crystal  symmetry  system  theory  remark  result
a-In-Ga-O (cation ratio In:Ga = 1:5)  -  O atom (bonded to 3 Ga; 3.17 Å from the defect) at an O vacancy with two H 3.9 and 4.1 Å away (charge 0; as two H on metals; the missing O was bonded to 3 Ga; the metals nearest to the vacant site are Ga at 2.1 Å, Ga at 2.1 Å, Ga at 2.8 Å, Ga at 2.9 Å and Ga at 2.9 Å)  LAK on r2SCAN geometries  such values missed their lab check; a learned potential made the glass; includes a lasting rearrangement of the glass  ¹⁷O NMR quadrupolar coupling parameter C_Q 5.93 MHz
Pt  Fm-3m  interstitial He, another low site, He next to 6 Pt, 1.97 Å from the nearest ideal Pt site  r2SCAN  run without spin, though r2SCAN would give the crystal moments  smallest ħω of the three localized He modes in a rigid host lattice 72 meV; He vibrational energy ħω (middle of three modes, frozen host lattice) 72 meV; ħω_max of the three He modes (fixed host) 72 meV
additional C atom in a-TiN  -  ensemble average over cells, tunneling effects ignored  RPBE + harmonic transition-state theory on rescaled r2SCAN geometries and vibrations  not checked against measurements; a site's energy may be too low, if the glass itself settled; a most stable site has a host atom moved to another place, and a lower one may have been missed; leaves out a cell with no converged saddle; for H in metallic glasses such barriers are mostly above the measured ones; a learned potential made the glass; may be off by several orders of magnitude  log₁₀(D/m² s⁻¹) at 25 °C -62.9; log₁₀(D/m² s⁻¹) at 100 °C -51.6; log₁₀(D/m² s⁻¹) at 400 °C -31.6
a-Ga-Zn-O (cation ratio Ga:Zn = 1:2)  -  O atom (bonded to 1 Ga and 3 Zn; 3.96 Å from the defect) at interstitial H (charge -1; as a hydroxyl; nearest metals Zn at 2.2 Å, Zn at 2.4 Å, Zn at 2.4 Å, Zn at 2.5 Å and Zn at 2.6 Å)  HSE06 on r2SCAN geometries  such values missed their lab check; a learned potential made the glass; metals trap two of the electrons, and in HSE06 such forms are almost never as stable as charge +1; includes a lasting rearrangement of the glass  ¹⁷O NMR quadrupolar coupling parameter C_Q 2.37 MHz
a-Ga-Zn-O (cation ratio Ga:Zn = 2:1)  -  O atom (bonded to 2 Ga and 2 Zn; 2.21 Å from the defect) at an O vacancy with two H 3.4 and 5.8 Å away (charge +2; as one H on metal and a hydroxyl; the missing O was bonded to 2 Ga and 1 Zn; the metals nearest to the vacant site are Ga at 1.7 Å, Ga at 2.0 Å, Zn at 2.2 Å, Ga at 3.3 Å and Zn at 3.4 Å)  r2SCAN  such values missed their lab check; a learned potential made the glass; includes a lasting rearrangement of the glass  ¹⁷O NMR quadrupolar coupling parameter C_Q 2.62 MHz; electric-field-gradient (EFG) asymmetry η 0.37
HfZrO4  Pc  La on Zr's site next to W on Hf's site, polar orthorhombic phase, Hf and Zr in alternate (001) planes, charge -2, spin 3/2, about C1 symmetry, nucleus: La with 8 O at 2.21 to 2.83 Å, part of the defect, 3.65 Å from the atom with the most spin  PBEsol on HSE06 geometries  hardly checked against measurements for such a metal; the isotropic part lacks core polarization  A_iso(¹³⁹La) 0.55 MHz; anisotropic ¹³⁹La hyperfine coupling constant b (A∥ = a + 2b) -0.31 MHz
Si2H6* → SiH3SiH2* + H* on Ru(0001) precovered with 5.9 Cl/nm²  -  1.02 nm² surface supercell  RPBE//rev-vdW-DF2  not checked against measurements; an adsorbate has partly split; it may split as it lands  ΔE of reaction with adsorbates at infinite separation -0.51 eV
an extra Ir atom in amorphous Ta3N5  -  mean over cells' lowest sites  r2SCAN+rVV10 on r2SCAN geometries  not checked against measurements; a learned potential made the glass; charge or spin leaves the guest in some cells; a charge between them is left out, as it didn't stay on the guest  (1+/1-) CTL above the VBM 1.35 eV
HfB2  P6/mmm, No. 191  Mo_i migration  r2SCAN  not checked against measurements  E_int − E_min, with E_int for the true interstitial and E_min for the lowest-energy form, on a host site 1.12 eV
TiO2  I41/amd, No. 141  anatase, shear system (011)[100], all other stress components zero  PBEsol  -  true shear stress at a shear strain of 14% 7.24 GPa; true shear stress at a shear strain of 17.5% 5.22 GPa
clean (110) surface of molybdenum  -  band of the symmetric Mo-F stretch of F bonded to three Mo (one mode per cell) at the reacting site before the step WF5* → WF4* + F* (earlier: WF6 dissociates at its bond to F), 1.1 nm² supercell  rev-vdW-DF2  -  average length of the stretching bonds 2.192 angstrom
antipolar orthorhombic (Pbca) HfO2 with Gd on 6.25% of the cation sites and compensating vacancies on 1.56% of the O sites  -  clamped to the polar phase's (111) plane at -3% biaxial strain, in its own lowest orientation, one quasi-random Hf30Gd2O63 cell  r2SCAN+rVV10  -  Gd effective coordination number 6.8; average first-shell bond length of Gd 2.288 angstrom; Hf effective coordination number 6.6; average first-shell bond length of Hf 2.106 angstrom; O effective coordination number 3.4; average first-shell bond length of O 2.111 angstrom
the transition state of the gas-phase ligand exchange NbHCl4 + SiH4 → NbH2Cl3 + SiH3Cl  -  singlet path  ωB97X-D3(BJ)  -  imaginary-mode wavenumber (magnitude) 250 cm⁻¹; additional inter-reactant Nb–Si bond distance 3.14 angstrom; Mayer bond order of the additional Nb–Si bond between the two reactants 0.24; sum of Hirshfeld charges on the atoms of the first reactant 0.03 e
amorphous InGaZnO4  -  O atom (neighbours Ga at 1.85 Å (which has 4 O), Ga at 1.98 Å (5 O), In at 2.25 Å (5 O); 2.39 Å from the defect) at an O vacancy (charge +2; the missing O was bonded to 2 Ga and 1 Zn; nearest metals Zn at 2.1 Å, Ga at 2.4 Å, Zn at 2.9 Å, Ga at 2.9 Å and In at 3.1 Å), 1 eV broadening, energy scale calibrated to ZnO's measured peak  r2SCAN with half a core hole  not checked against measurements; a learned potential made the glass  absolute height of the 1st of 3 peaks in the oxygen K-edge absorption spectrum 1.04 Mb; cross section at the 2nd of 3 maxima in the O K-edge NEXAFS 0.97 Mb; maximum cross-section of the 3rd of 3 peaks in the O K-edge absorption spectrum 0.59 Mb
monoclinic ZrO2(-111) hydroxylated to 4.5 bridged OH groups/nm²  -  C atom (in C12H10Co2O6; bonded to H, C and 2 Co) of reacted dicobalt hexacarbonyl tert-butylacetylene (rearranged), adsorption density 0.75 nm⁻²  r2SCAN ΔSCF on r2SCAN+rVV10 geometries  not checked against measurements; other products may be lower  core-level C 1s binding-energy shift (relative to C bonded to H, C and 2 Co in gaseous CCTBA) -0.62 eV; initial-state part of the C 1s shift (relative to C bonded to H, C and 2 Co in gaseous CCTBA) 0.46 eV; final-state (screening) part of the C 1s shift (relative to C bonded to H, C and 2 Co in gaseous CCTBA) -1.08 eV
Ti5Si3  P63/mcm, No. 193  S interstitial defect, in 1 bar H2S + 1 bar H2, provided no compound precipitates  PBEsol on rescaled r2SCAN geometries  not checked against measurements; beyond the dilute limit, so only a formal value  log₁₀ ceq (dissolved S atoms per host atom, T = 100 °C) 39.2; log₁₀ ceq (dissolved S atoms per host atom, T = 400 °C) 20.1; log₁₀ ceq (dissolved S atoms per host atom, T = 800 °C) 11.4